With PBE, we obtain for hexagonal Y(OH)3 (P6_3/m, #176) a density of 3.74 g/cc, a formation energy with respect to competing phases of 23 meV/atom and a cohesive energy Ec of 4.85 eV atom⁻¹. Measurements on it find a density of 3.9 g/cm³. Calculations on tetragonal Mg3NiO4 (I4/mmm, #139) with r2SCAN+U+rVV10 yield a density of 4.42 g/cc and a formation energy with respect to competing phases of -2 meV/atom. Calculations on rhombohedral MnMo2O7 (R-3, #148) with r²SCAN yield a density of 3.10 g/cc, a formation energy with respect to competing phases of 30 meV/atom and a cohesive energy Ec of 5.53 eV atom⁻¹. Calculations on FeSbS (P21/c) with PBE yield a density of 6.95 g/cc, a formation energy with respect to competing phases of -19 meV/atom and a cohesive energy Ec of 3.92 eV atom⁻¹. Experimentally, it has a density of 6.978 g/cm³ (gudmundite, 298 K, X-ray diffraction). With r2SCAN+U, we obtain for tetragonal Rb2NiAuF6 (P4/mmm, #123) a density of 5.66 g/cc and a formation energy with respect to competing phases of 90 meV/atom. With r2SCAN+U, we obtain for tetragonal ZnAlCrO4 (P-4m2, #115) a density of 5.01 g/cc. Calculations on bracewellite (CrO(OH)) with r2SCAN+rVV10 yield a density of 4.41 g/cc, a formation energy with respect to competing phases of -22 meV/atom and a cohesive energy Ec of 4.92 eV atom⁻¹. Measurements on CrO(OH) (Pnma) find a density of 4.47 g/cm³ (bracewellite, single crystal). Calculations on LiCoF4 (P21/c) with r2SCAN+U yield a density of 3.69 g/cc and a formation energy with respect to competing phases of -21 meV/atom.